Simulation summary

| crystal | space group | case | theory | remark | ²⁹Si isotropic hyperfine coupling constant [MHz] | anisotropic part b of the silicon-29 hyperfine interaction (where A∥ = a + 2b) [MHz] |
|---|---|---|---|---|---|---|
| Si | - | interstitial Fe, charge +1, spin 3/2, about C3v symmetry, nucleus: Si with 4 Si at 2.36 to 2.42 Å and 1 Fe at 2.70 Å, 2.7 Å from the atom with the most spin, mean of 3 alike | DD-PBE0 on HSE06 geometries | the isotropic part lacks core polarization | -5.70 | -1.38 |
| 4H-SiC | #186 | interstitial O adjacent to a B substitutional on C, 4H polytype, charge 0, spin 1/2, on the hexagonal site of C, about Cs symmetry, nucleus: Si with 1 O at 1.63 Å and 3 C at 1.85 Å, 2.68 Å from the atom with the most spin | HSE06 hybrid DFT | this charge is never the stable one; the isotropic part lacks core polarization | -58.5 | -5.09 |
| alpha-quartz SiO2 | #154 | Os substitutional on Si, charge +1, spin 1/2, about C2 symmetry, nucleus: Si with 4 O at 1.59 to 1.67 Å, 3.18 Å from the atom with the most spin, mean of 2 alike | DD-PBE0 on HSE06 geometries | the isotropic part lacks core polarization | 0.26 | -0.59 |
| β-Si3N4 | #176 | B substitutional on Si, charge 0, spin 1/2, about Cs symmetry, nucleus: Si with 4 N at 1.72 to 1.81 Å, 1.81 Å from the atom with the most spin, mean of 2 alike | HSE06 hybrid DFT | the isotropic part lacks core polarization | 27.2 | 0.28 |